Calculated properties

1. Sr2CuF6 (space group Cmce), +0.5% uniaxial strain along [100]: PET-OMat-S (machine-learned potential) energy relative to the unstrained cell 0.111 meV/atom, uniaxial stress, positive in tension 0.458 GPa
2. vanadium digermanide (space group P6_222): MS2 (remark: doubtful: the average over energy may be far from the value at the Fermi level itself, and can even change the other way) density of states within about 0.2 eV of the Fermi level 0.598 states/eV per atom